First-principles data

r2SCAN gives Ca1 Ge2 La1 [No. 38] (remark: metallic, and in good metals electrons carry most of the heat) a ratio of bulk to shear moduli (K/G) of 1.51, a longitudinal wave speed c_L of 4.65 km/s, a v_t of 2.76 km/s, a Debye sound velocity v_D of 3.05 km/s, a T_Debye of 307 K and a glass limit of κ_lat of 0.65 W m-1 K-1.
r2SCAN gives MgCuAg2 [Fm-3m] a mean net atomic charge of Mg from Bader analysis of 1.59 e, a mean net atomic charge of Cu from Bader analysis of -0.11 e and a mean net atomic charge of Ag from Bader analysis of -0.74 e.